Simulation summary

DFT (r2SCAN) gives ordered Mg0.5Cd0.25Hg0.25Te (Pm, No. 6) a mean electron mass of 0.14 m_e.
vdW-DF3-opt2 predicts that Ge4RuP4 (P1, No. 1) (remark: doubtful) has a mean electron mass of 0.25 m_e.
DFT (r2SCAN) gives MgCdSnSeS2 (Cm) (remark: doubtful) a mean electron mass of 0.28 m_e.
DFT (r2SCAN) gives ordered Hg0.5Zn0.5S (Pmn21, No. 31) a mean electron mass of 0.11 m_e.
WC gives ordered BaLaAgSe0.5S2.5 (Cm, No. 8) a mean electron mass of 0.47 m_e.
DFT (LDA) predicts that CsCu2BiCl6 (R-3) has a mean electron mass of 0.64 m_e.
DFT-PBEsol predicts that Ti2N2O (Cmc21, No. 36) has a mean electron mass of 0.92 m_e.
DFT (r2SCAN) gives Na2Li2ZrO4 (C2/m) a mean electron mass of 0.66 m_e.